DFT results

rev-vdW-DF2 predicts that the band of the Hf-Cl stretch of Cl bonded to Hf (mixed with the bend of OH bonded to C and Hf; one mode per cell) at the reacting site after the step O-HfCl3* + glycol → O-HfCl2(OCH2CH2OH)* + HCl (earlier: HfCl4 binds at O-H and loses Cl as HCl) on low-cristobalite SiO2(101) (single-silanol coverage: 4.9 nm⁻²) (slab model with a cell area of 1.6 nm²) (remark: the product may have lower forms) has an avg. bond length (stretching bonds) of 2.364 angstrom.
r2SCAN+rVV10 predicts that the band of the Si-O stretch of OH bonded to Si (4 modes per cell) at the reacting site after the step O-H* + MoO2Cl2 → O-MoO2Cl* + HCl on Si(111), with one OH on each top Si atom (1.2 nm² cell) (remark: an idealized termination; the product may have lower forms) has an avg. bond length (stretching bonds) of 1.661 angstrom and a Cartesian interatomic force constant along the bond of 23.7 eV/Å².
DFT-PBEsol gives the band of the O-H stretch of OH bonded to Ga and In (2 modes per cell) at the reacting site before the step O-H* + O-AlCl2* → (O)2AlCl* + HCl (earlier: AlCl3 monomer binds at O-H and loses Cl as HCl) on amorphous InGaZnO4 with 6.9 OH per nm² (1.2 nm² cell) (remark: one small patch, and a learned potential made the glass; other bonds also changed, which the equation doesn't show) an avg. bond length (stretching bonds) of 0.977 angstrom.
r2SCAN+rVV10 predicts that the band of the N-H stretch of hydrogen-bonded NH bonded to two Si (one mode per cell) at the reacting site after the step N-H* + Si(nPr)(OMe)3 → N-Si(nPr)(OMe)2* + MeOH on β-Si3N4(0001) with NH2 and NH coverages of 6.0 and 6.0 nm⁻² (slab model with a cell area of 1.5 nm²) (remark: the product may have lower forms) has an avg. bond length (stretching bonds) of 1.028 angstrom, a Cartesian interatomic force constant along the bond of 35.4 eV/Å² and a hydrogen-to-nitrogen distance in the hydrogen bond of 1.97 angstrom.